rhombohedral ZnPdNiLa (R3m) was studied in r2SCAN, where its ratio of absorption cross-section to particle volume for a small sphere suspended in water at wavelengths of 400 to 700 nm equals 19 μm²/μm³ and its ratio of absorption cross-section to particle volume for a small sphere suspended in water at wavelengths of 700 to 1350 nm equals 5.6 μm²/μm³. Within r2SCAN, tetragonal PdCu2AsSe4 (I-4) is found to have an As 4p electron count per atom (filled states) of 2.8, a Se 4p electron count per atom (filled states) of 4.5 and an occupied Se 4p band center relative to the Fermi level of -3.91 eV. Within r2SCAN, half-Heusler ZrCoSb (F-43m) is found to have a mean atomic volume of 18.6 A^3/atom. α-ThSi2-type LaSi2 (I4_1/amd) was studied in r2SCAN, where its N_5d(EF) of La in states/(eV·La atom) equals 0.49, its N_4f(EF) of La in states/(eV·La atom) equals 0.15 and its N_3p(EF) of Si in states/(eV·Si atom) equals 0.20.